DFT (r2SCAN) run on a-In–Ga–Zn–O with cation ratio In:Ga:Zn = 1:4:1, Ga atom (bonded to 4 O; 3.71 Å from the defect) at interstitial H (charge -1; as H on metal; nearest metals Ga at 1.7 Å, Zn at 1.8 Å, Ga at 2.8 Å, Ga at 3.0 Å and Ga at 3.1 Å) (remark: such values missed their lab check; a learned potential made the glass; usually not the lowest form at this charge) finished: quadrupole interaction constant C_Q of the ⁷¹Ga nucleus = 12.9 MHz, η_Q = 0.31
DD-r2SCAN run on beta-Ga₂O₃, P at the O position (P_O), on the O site with 4 Ga neighbours at a mean 2.01 Å, and after taking an electron on the O site with 3 Ga neighbours at a mean 1.87 Å, net spin 0 μB at charge +7 and 1 μB at charge +6 (remark: it has rearranged away from the named sites; the same atoms are lower as another defect; one charge is never the lowest (negative U); an unsure charge correction; such values missed their lab check) finished: lattice relaxation energy in charge state +7, starting from the relaxed structure of charge state +6 = 2.60 eV
PBE0-D3(BJ)/SMD//B3LYP-D4 run on H₂O₂/NH₃(aq) oxidation of SiH₃-H (Si-H bond), 3 further explicit waters, etchant at 1 mol/L, its parts already together, multistep oxidation (remark: this method missed its lab check; the change with temperature is unreliable) finished: log10 of the per-bond transition state theory rate in s⁻¹ at 80 °C with 1 M preformed etchant complex = -2.6
ωB97M-V/C-PCM//B3LYP-D4 with no outer waters and a literature proton hydration energy run on loss of H⁺ and H₂O from [Cd(C₂HO₄)(H₂O)₅]⁺ to give [Cd(C₂O₄)(H₂O)₄] in water, ligand, in any protonation state: oxalate (remark: the same calculation in ωB97M-V/SMD missed its lab check) finished: acid ionization constant (pK_a) at 25 °C = 0.9
DFT (r2SCAN) run on amorphous In-Zn-O with In:Zn = 1:1, O atom (bonded to 2 In and 1 Zn; 3.69 Å from the defect) at an O vacancy holding one H (charge -1; as H on metal; the missing O was bonded to 3 In; nearest metals In at 2.1 Å, In at 2.2 Å, In at 2.3 Å, Zn at 3.1 Å and Zn at 3.2 Å) (remark: such values missed their lab check; a learned potential made the glass; it may ionize in a larger cell; metals trap two of the electrons, and in HSE06 such forms are almost never as stable as charge +1) finished: ¹⁷O quadrupole coupling constant (C_Q) = 4.94 MHz, η_Q = 0.15
r2SCAN+rVV10 on rev-vdW-DF2 geometries run on pristine (111) facet of Pt, ordered monolayer of the sulfonic acid C10H5F17O3S (R-SO3H → RSO3* + ½ H2, R = 1H,1H,2H,2H-perfluorodecyl), 2.5 molecules per nm², 1 per cell (remark: this kind of calculation missed its lab check; such changes were mostly too negative) finished: overlayer-induced change in work function ΔW = -0.38 eV
HSE06 on r2SCAN geometries run on amorphous In-Ga-Zn oxide (In:Ga:Zn = 2:3:1), O atom (of a hydroxyl; neighbours In at 2.11 Å (which has 5 O), In at 2.46 Å (6 O), In at 2.51 Å (5 O); H at 0.977 Å; 0.98 Å from the defect) at interstitial H (charge -1; as a hydroxyl; nearest metals In at 2.6 Å, Ga at 2.8 Å, In at 2.9 Å, Ga at 3.0 Å and In at 3.1 Å) (remark: such values missed their lab check; a learned potential made the glass; metals trap two of the electrons, and in HSE06 such forms are almost never as stable as charge +1; includes a lasting rearrangement of the glass; the sign means little, as η is near 1) finished: ¹⁷O quadrupole coupling constant (C_Q) = 5.32 MHz, η_Q = 0.96
r2SCAN+rVV10 run on hydroxylated (0001) surface of α-Al₂O₃ at a bridging OH coverage of 15.3 nm⁻², band of the bend of OH bonded to two Al (the 2nd highest in wavenumber of 3 such; 2 modes per cell) at the reacting site before the step O-H* + SiPh(OMe)3 → O-SiPh(OMe)2* + MeOH, 1.4 nm² cell (remark: not checked against measurements; less sure, as it couples to atoms that were held) finished: I_IR per cell (E ⊥ surface) = 4.6 km/mol
DFT (r2SCAN) run on VN (P6̄m2), Ge diffusion via vacancies, on V's site, paired with a vacancy of V (remark: not checked against measurements; a structure wasn't relaxed in its final electronic state) finished: E_b(solute–vacancy), with E_b > 0 for attraction = 0.54 eV
hybrid DFT (HSE06) run on MgO (Fm3̄m), Al–vacancy defect pair (Al_Mg–V_Mg), charge 0, spin 1/2, about Cs symmetry, nucleus: Mg with 6 O at 2.03 to 2.15 Å, 2.15 Å from the atom with the most spin, mean of 2 alike (remark: HSE06, which gave the structure, may spread the hole too far; its structure isn't quite that of the measured centre; the isotropic part lacks core polarization) finished: ²⁵Mg isotropic hyperfine coupling constant = 2.18 MHz, b(²⁵Mg) = (A∥ − a)/2 = -0.23 MHz
HSE06 ΔSCF on r2SCAN geometries run on zinc-blende InP (F-43m), Si on In's site next to a vacancy of P, charge 0, atom: Si with 3 P at 2.34 to 2.35 Å, part of the defect (remark: such values missed their lab check; one k-point can split like atoms by about 0.3 eV; the frozen core may make Si's shifts 10 to 20% too large) finished: Si 2p core-level binding energy shift relative to substitutional Si on the In site in charge state +1 = -1.68 eV
r2SCAN+rVV10 run on Mo/o-Hf₀.₅Zr₀.₅O₂/Mo stack in short circuit ((001)-oriented Pca2_1 film, (110)-oriented metal), 8 cation planes thick, ordered alloy, bcc Mo strained to fit the film, abrupt single-domain model, polarization counted from cubic fluorite, with 1/2 N added for each outermost cation at its top interface, polarized toward the top interface (remark: not checked against measurements) finished: out-of-plane electric field in the film (negative when opposite to the polarization) = 0.7 MV/cm
RPBE//rev-vdW-DF2 run on SiH3 adsorbed on Rh(111) precovered with 11.9 F per nm², 1.01 nm² cell (remark: the same calculation in rev-vdW-DF2 missed its lab check on clean surfaces; an adsorbed state may be short-lived) finished: ΔE_form (ref. SiH₄(g) and H₂(g)) = 0.46 eV
RPBE//rev-vdW-DF2 run on reaction HfH(cyclo[CCHCHCHCH])(Cp)* → HfH(cyclo[CCHCHCHCH])* + (Cp)* on Hf/N-terminated HfN(100) finished: reaction barrier measured from the adsorbed reactant = 1.06 eV
DFT (r2SCAN) run on Si (Fd3̄m), Hf on an interstitial site at the Shockley partial with a 90° angle between Burgers vector and dislocation line, Burgers vector 1/6⟨112⟩, line along ⟨110⟩, glide plane (111), core structure: glide set, with the double-period reconstruction, one defect per 15.4 Å of line (remark: this method missed its lab check; an electronic state is unsure) finished: binding energy to the dislocation in charge state +1 (positive = attractive) = 0.94 eV, binding energy to the dislocation in charge state +2 (positive = attractive) = 0.96 eV, binding energy to the dislocation in charge state 0 (positive = attractive) = 1.19 eV
hybrid DFT (HSE06) run on InAl₃As₄ (P4̄3m), interstitial C atom (Cᵢ), an ordered alloy (remark: a charge may not be stable; a lower state may be missing; this method missed its lab check) finished: (-1/-2) double acceptor level above the valence band = 2.01 eV, (-1/-2) double acceptor level below the conduction band = 0.14 eV
RPBE + harmonic transition-state theory on rescaled rev-vdW-DF2 geometries and vibrations run on outward diffusion of O at the Ru(0001) surface, the most weakly bound atom of an adsorbed layer of 15.7 O atoms/nm² (9 per cell), with the others left on the surface, from its most stable site 2.15 to 4.3 Å deep to that up to 2.15 Å deep (remark: not checked against measurements) finished: log₁₀(k/s⁻¹) at 200 °C = 1.0, log₁₀(k/s⁻¹) at 300 °C = 3.1, log₁₀(k/s⁻¹) at 400 °C = 4.6
r2SCAN with HSE06 band edges run on tetragonal BaTiO₃, Y at the Ti position (Y_Ti) (remark: the perfect host is probably unstable at 0 K; the carriers may be the host's own; a charge may not be stable; this method missed its lab check) finished: most positive stable charge state = 1 e
rev-vdW-DF2 + harmonic transition-state theory run on inward diffusion of Si at the Al-terminated θ-CuAl2(001) surface, 1.4 Si atoms/nm², from its most stable site on the surface to that 2.15 to 5 Å deep (remark: not checked against measurements; rough, as the saddle is mainly a motion of other atoms; the saddle leads to a state with a displaced host atom) finished: log₁₀(k/s⁻¹) at 200 °C = -8.1, log₁₀(k/s⁻¹) at 300 °C = -4.5, log₁₀(k/s⁻¹) at 400 °C = -1.9
hybrid DFT (HSE06) run on wurtzite AlN (P6₃mc), Ti–Zr defect pair (Ti_Al–Zr_Al), charge -1, spin 1/2, about Cs symmetry, nucleus: N with 3 Al at 1.87 to 1.89 Å, 1 Ti at 2.09 Å and 1 Zr at 2.59 Å, 2.59 Å from the atom with the most spin (remark: the ground state is unsure) finished: ¹⁴N isotropic hyperfine coupling constant = -1.47 MHz, axial part b of the ¹⁴N hyperfine interaction (A∥ = a_iso + 2b) = 1.95 MHz, spin-up minus spin-down electron count in the atom's Voronoi cell = 0.044 electrons, p-orbital spin population in the atom's PAW sphere = 0.007 electrons
DFT (r2SCAN) run on amorphous In-Ga oxide (In:Ga = 3:1), O atom (bonded to 2 In and 1 Ga; 3.16 Å from the defect) at an O vacancy holding two H (charge +2; as one H on metal and a hydroxyl; the missing O was bonded to 2 In and 2 Ga; nearest metals Ga at 1.8 Å, In at 2.4 Å, Ga at 2.4 Å, In at 2.4 Å and Ga at 3.4 Å) (remark: not checked against measurements; a learned potential made the glass; without the cell's charged background, about 0.2 eV higher per unit of positive charge; with the core hole its sign may differ) finished: initial-state chemical shift of the O 1s binding energy from its mean in the defect-free film = -0.07 eV, initial-state chemical shift of the O 1s XPS binding energy from the same atom's defect-free value = 0.07 eV
hybrid DFT (HSE06) run on hexagonal La₂O₃ (P3̄m1), Sb at the La position (Sb_La), charge -1, spin 1/2, about Cs symmetry, nucleus: O with 3 La at 2.28 to 2.33 Å, 3.02 Å from the atom with the most spin (remark: this charge is never the stable one; the sign means little, as η is near 1) finished: ¹⁷O quadrupolar coupling constant C_Q = 0.99 MHz, quadrupolar asymmetry parameter η_Q = 0.92
r2SCAN with HSE06 band edges run on bromellite (BeO), Rh at the Be position (Rh_Be) (remark: a further charge may be stable) finished: lowest stable charge state q = -3 e
ωB97M-V/SMD//B3LYP-D4 run on second transition state in the aqueous oxidation of the Ga-P bond of Ga(OH)₂(H₂O)-PH₂ (a cluster model of GaP) by H₂O₂, 1 further explicit water, etchant at 1 mol/L, multistep oxidation; at this point: 3 H transfers finished: Wiberg bond order between the central Ga and the leaving P = 0.76, IAO charge on the central Ga atom = 1.16 e, IAO charge on the leaving P = -0.03 e